First-principles data

| compound | space group | system | method | remark | binding energy to the step (from its best terrace site to its best step site, positive if it gathers at steps) [eV] | change in the step energy per length (on moving the N from the terrace to the step) [meV/Å] | log10 of the ratio of its best step site's occupancy to its best terrace site's (dilute Boltzmann estimate at 25 °C) | log10 of the ratio of its best step site's occupancy to its best terrace site's (dilute Boltzmann estimate at 200 °C) | log10 of the ratio of its best step site's occupancy to its best terrace site's (dilute Boltzmann estimate at 400 °C) |
|---|---|---|---|---|---|---|---|---|---|
| Cu | No. 225 | adsorbed atomic N on the (111) surface, unreconstructed stepped (557) surface with 12.4 Å wide terraces and close-packed A-type steps ({100}-type microfacets), one N every 7.6 Å along the step direction | r2SCAN+rVV10 on rescaled PBEsol geometries | not checked against measurements | 0.71 | -94 | 12.0 | 7.6 | 5.3 |